Simulation summary

Al5 Co2 [No. 194]
functional: r2SCAN, from the Fermi surface
mean plasma frequency: 2.26 eV

awaruite (FeNi3)
functional: r2SCAN, from the Fermi surface
mean plasma frequency: 6.86 eV

Tb2HfAl9 [P4/mmm]
functional: r2SCAN, from the Fermi surface
mean plasma frequency: 5.09 eV

Mn1 Rh6 Zn5 [No. 65]
functional: r2SCAN, from the Fermi surface
mean plasma frequency: 3.59 eV

Co3C [Pnma]
functional: r2SCAN, from the Fermi surface
mean plasma frequency: 3.31 eV

Al1 Fe1 Si1 [No. 107]
functional: r2SCAN, from the Fermi surface
mean plasma frequency: 3.17 eV

Al2 Mn1 Si1 [No. 194]
functional: r2SCAN, from the Fermi surface
mean plasma frequency: 3.08 eV

Ir3Al4 [R-3m]
functional: r2SCAN, from the Fermi surface
mean plasma frequency: 5.21 eV

Cu1 Pr4 Rh3 [No. 25]
functional: r2SCAN+rVV10, from the Fermi surface
mean plasma frequency: 3.80 eV

Si3 W5 [No. 140]
functional: r2SCAN, from the Fermi surface
mean plasma frequency: 3.63 eV

Lu2 Ni3 Si1 [No. 194]
functional: r2SCAN, from the Fermi surface
mean plasma frequency: 3.04 eV

Al2 Er1 Ni1 [No. 63]
functional: r2SCAN, from the Fermi surface
mean plasma frequency: 4.01 eV